{"formula": "LaLuS2F2", "sg": "C2/m", "xc": "HSE", "remark": "doubtful: it includes the strain energy of another functional's geometry", "energy of mixing ΔE_mix (reference states: LaSF and LuSF, both in space group P63/mmc) [meV per atom]": 20.84}
{"formula": "La3LuS4F4", "sg": "Imm2", "xc": "HSE", "remark": "doubtful: it includes the strain energy of another functional's geometry", "energy of mixing ΔE_mix (reference states: LaSF and LuSF, both in space group P63/mmc) [meV per atom]": 19.70}